Computed values

formula; space group; system; observed; method; remark; result
NbW3S8; Pm; -; -; rVV10; -; min. optical phonon freq. at Γ (imag. as negative) 76.87 cm-1
SrNiAl2; Cmcm; -; -; r2SCAN+rVV10; -; density of states within about 0.4 eV of the Fermi energy 0.477 states/eV per atom
TiNb3Ga2; -; (010) film, about 13 Å thick (on the ordered crystal's own axes), with In for the outermost Ga; -; GGA-PBEsol; -; "⟨dNN⟩ 2.758 Å; thickness t measured between outermost atomic centres 11.43 Å; nearest-neighbour separation between a substitutional atom and the host film 2.787 Å"
Zn₆GeO₈; Fm3̄m; -; -; DFT-LDA; -; electron band mass 0.24 m_0
MoCo₂; -; (001)-oriented film, approximately 8 Å in thickness, {0001}-oriented with respect to the parent hexagonal axes; -; HISS; doubtful; vacuum work function 4.82 eV
In₂Al₄N₃P₃; Cm; point defect Se_P (next to 2 Al and 2 In), 16.7% Se substitution; -; optB86b-vdW; -; density of states within about 0.4 eV of the Fermi energy 0.144 states/eV per atom
ordered In₀.₅Al₀.₅Se; Cc; -; -; HSE; -; calculated electronic band gap 1.12 eV
Sc₄O; Pm3̄m; -; -; TM; -; density of states within about 0.4 eV of the Fermi energy 1.428 states/eV per atom
La₂PdCu₃As₄; P4̄m2; point defect Cu_La⁰, 30-atom supercell, elemental reference states; -; r²SCAN; -; E_f 4.87 eV
Mn3Si; Fm-3m; -; ordered moment 1.72 μB (D0_3, for Mn, 4.2 K, C site); MS1; -; "density of states within about 0.4 eV of the Fermi energy 0.482 states/eV per atom; DOS spin polarization near EF -80.48 %; largest local magnetic moment (spin contribution) 1.172 μB"
La8As5P; I-4; neutral La vacancy (3-fold site), 28-atom cell; -; GGA-PBEsol; -; density of states within about 0.4 eV of the Fermi energy 0.762 states/eV per atom
Sc₂N(001); I4₁/amd; film thickness 4.7 Å; -; SCAN+rVV10; doubtful: it includes the strain energy of another functional's geometry; surface formation energy 1.41 J/m2
ZrScCo4Al2; P4/mmm; -; -; HSE; -; calculated electronic band gap 0.00 eV
Ti₅RhSb₂(101); I4/mcm; film thickness 9.2 Å; -; PET-MAD-S 1.6 (machine-learned potential); -; surface formation energy 1.69 J/m2
Fr2WOCl5; I4mm; -; -; r²SCAN; -; "lattice parameter a 7.246 Å; c-axis lattice parameter 10.77 Å"
LaYAl2; I4/mmm; -; -; GGA-PBEsol; -; density of states within about 0.4 eV of the Fermi energy 0.443 states/eV per atom